First-principles data

| compound | space group | method | result |
|---|---|---|---|
| La2 O2 Se1 | I4/mmm | r2SCAN meta-GGA | average atomic basin volume of lanthanum from Bader analysis 20.1 Å3; average atomic basin volume of oxygen from Bader analysis 13.4 Å3; average atomic basin volume of selenium from Bader analysis 36.5 Å3 |
| Zr5Al3C | P63/mcm | r2SCAN meta-GGA | average atomic basin volume of zirconium from Bader analysis 16.5 Å3; average atomic basin volume of aluminum from Bader analysis 24.2 Å3; average atomic basin volume of carbon from Bader analysis 13.8 Å3 |
| HfZrBiAs | P-3m1 | r2SCAN meta-GGA | average atomic basin volume of hafnium from Bader analysis 15.5 Å3; average atomic basin volume of zirconium from Bader analysis 15.6 Å3; average atomic basin volume of bismuth from Bader analysis 33.7 Å3; average atomic basin volume of arsenic from Bader analysis 26.3 Å3 |
| Ag1 Mn1 Zn2 | Fm-3m | r2SCAN meta-GGA | average atomic basin volume of manganese from Bader analysis 13.2 Å3; average atomic basin volume of silver from Bader analysis 18.1 Å3; average atomic basin volume of zinc from Bader analysis 14.2 Å3 |
| CoRhIr2 | I-4m2 | r2SCAN meta-GGA | average atomic basin volume of cobalt from Bader analysis 9.5 Å3; average atomic basin volume of rhodium from Bader analysis 13.4 Å3; average atomic basin volume of iridium from Bader analysis 15.3 Å3 |
| Hf9 S1 W4 | P6_3/mmc | r2SCAN meta-GGA | average atomic basin volume of hafnium from Bader analysis 18.3 Å3; average atomic basin volume of tungsten from Bader analysis 23.1 Å3; average atomic basin volume of sulfur from Bader analysis 21.9 Å3 |
| C1 N3 O4 Y8 | R-3m | r2SCAN meta-GGA | average atomic basin volume of yttrium from Bader analysis 13.6 Å3; average atomic basin volume of carbon from Bader analysis 17.9 Å3; average atomic basin volume of oxygen from Bader analysis 14.3 Å3; average atomic basin volume of nitrogen from Bader analysis 15.8 Å3 |
| Al1 Pd3 Ti2 | Cmmm | r2SCAN meta-GGA | average atomic basin volume of titanium from Bader analysis 10.7 Å3; average atomic basin volume of palladium from Bader analysis 20.8 Å3; average atomic basin volume of aluminum from Bader analysis 6.9 Å3 |
| Ce1 H1 O5 S1 | P2_1/c | r2SCAN+U | average atomic basin volume of cerium from Bader analysis 17.2 Å3; average atomic basin volume of hydrogen from Bader analysis 2.4 Å3; average atomic basin volume of sulfur from Bader analysis 3.4 Å3; average atomic basin volume of oxygen from Bader analysis 14.3 Å3 |
| Cr1 V3 W3 | P-1 | r2SCAN meta-GGA | average atomic basin volume of vanadium from Bader analysis 11.2 Å3; average atomic basin volume of tungsten from Bader analysis 17.7 Å3; average atomic basin volume of chromium from Bader analysis 12.3 Å3 |
| Ho2 O14 S2 Te2 Zn1 | P-1 | r2SCAN meta-GGA | average atomic basin volume of holmium from Bader analysis 12.8 Å3; average atomic basin volume of zinc from Bader analysis 8.4 Å3; average atomic basin volume of tellurium from Bader analysis 18.9 Å3; average atomic basin volume of sulfur from Bader analysis 3.5 Å3; average atomic basin volume of oxygen from Bader analysis 14.5 Å3 |
| Mn2 Se6 Ti1 | C2/m | r2SCAN+rVV10 | average atomic basin volume of manganese from Bader analysis 10.1 Å3; average atomic basin volume of titanium from Bader analysis 9.5 Å3; average atomic basin volume of selenium from Bader analysis 27.9 Å3 |
| Al1 S5 Sb1 Sr2 | Cmc2_1 | r2SCAN meta-GGA | average atomic basin volume of strontium from Bader analysis 18.7 Å3; average atomic basin volume of aluminum from Bader analysis 5.3 Å3; average atomic basin volume of antimony from Bader analysis 21.3 Å3; average atomic basin volume of sulfur from Bader analysis 30.7 Å3 |
| C15H12BrFN2O4 | P1 | r2SCAN+rVV10 | average atomic basin volume of carbon from Bader analysis 10.1 Å3; average atomic basin volume of hydrogen from Bader analysis 6.0 Å3; average atomic basin volume of oxygen from Bader analysis 16.3 Å3; average atomic basin volume of nitrogen from Bader analysis 6.4 Å3; average atomic basin volume of bromine from Bader analysis 35.9 Å3; average atomic basin volume of fluorine from Bader analysis 13.5 Å3 |
| Cl1 Eu1 F1 | P4/nmm | r2SCAN meta-GGA | average atomic basin volume of europium from Bader analysis 18.3 Å3; average atomic basin volume of chlorine from Bader analysis 27.2 Å3; average atomic basin volume of fluorine from Bader analysis 12.7 Å3 |
| Au1 In1 Mg1 Rh1 | P4mm | r2SCAN meta-GGA | average atomic basin volume of magnesium from Bader analysis 5.4 Å3; average atomic basin volume of rhodium from Bader analysis 22.0 Å3; average atomic basin volume of gold from Bader analysis 24.8 Å3; average atomic basin volume of indium from Bader analysis 16.0 Å3 |
| Ba1 Rh2 Sb1 Sn1 | P4/nmm | r2SCAN meta-GGA | average atomic basin volume of barium from Bader analysis 24.8 Å3; average atomic basin volume of rhodium from Bader analysis 22.5 Å3; average atomic basin volume of tin from Bader analysis 22.1 Å3; average atomic basin volume of antimony from Bader analysis 24.2 Å3 |
| Br4 I2 K2 Pt1 | I4/mmm | r2SCAN+rVV10 | average atomic basin volume of potassium from Bader analysis 23.2 Å3; average atomic basin volume of platinum from Bader analysis 16.7 Å3; average atomic basin volume of iodine from Bader analysis 43.5 Å3; average atomic basin volume of bromine from Bader analysis 35.9 Å3 |
| Mg1 Sc4 Zn3 | P4/mmm | r2SCAN meta-GGA | average atomic basin volume of scandium from Bader analysis 13.6 Å3; average atomic basin volume of magnesium from Bader analysis 23.6 Å3; average atomic basin volume of zinc from Bader analysis 26.6 Å3 |
| YFe4Ge6 | I-42m | r2SCAN meta-GGA | average atomic basin volume of yttrium from Bader analysis 14.8 Å3; average atomic basin volume of iron from Bader analysis 12.1 Å3; average atomic basin volume of germanium from Bader analysis 17.7 Å3 |
| La2 Si1 Zn1 | Imm2 | r2SCAN meta-GGA | average atomic basin volume of lanthanum from Bader analysis 24.8 Å3; average atomic basin volume of zinc from Bader analysis 22.8 Å3; average atomic basin volume of silicon from Bader analysis 27.3 Å3 |
| Mg1 N6 Nb3 Sc2 | C2/m | r2SCAN meta-GGA | average atomic basin volume of magnesium from Bader analysis 4.5 Å3; average atomic basin volume of scandium from Bader analysis 8.5 Å3; average atomic basin volume of niobium from Bader analysis 11.0 Å3; average atomic basin volume of nitrogen from Bader analysis 12.4 Å3 |
| C14H14O3 | P-1 | r2SCAN+rVV10 | average atomic basin volume of carbon from Bader analysis 9.2 Å3; average atomic basin volume of hydrogen from Bader analysis 5.6 Å3; average atomic basin volume of oxygen from Bader analysis 16.1 Å3 |
| Y3PtAu2In3 | P-62m | r2SCAN meta-GGA | average atomic basin volume of yttrium from Bader analysis 15.9 Å3; average atomic basin volume of platinum from Bader analysis 26.0 Å3; average atomic basin volume of gold from Bader analysis 30.3 Å3; average atomic basin volume of indium from Bader analysis 22.5 Å3 |